{"formula": "Pb2ZrTiO6", "sg": "Pmm2", "case": "neutral O vacancy (next to 2 Zr), 30-atom cell", "xc": "PBEsol", "computed maximum gap around the Fermi energy [eV]": 1.347, "computed HOMO-LUMO energy gap ΔEHL [eV]": 0.656}
{"formula": "WC-type NbN", "case": "neutral oxygen interstitial defect (Oᵢ), Nb-rich case, periodic cell with 36 atoms", "xc": "r²SCAN", "remark": "doubtful: it includes the strain energy of another functional's geometry", "defect formation enthalpy ΔHf [eV]": 0.02}
{"formula": "Ru", "case": "substitutional cobalt dopant (Co_Ru), site fraction 1/36", "xc": "PBE", "substitution energy E_sub [eV]": 0.36}
{"formula": "sperrylite (PtAs₂)", "case": "cobalt substituting for platinum (Co_Pt), site fraction 1/8", "xc": "PET-OMat-S (machine-learned potential)", "substitution energy E_sub [eV]": 0.92}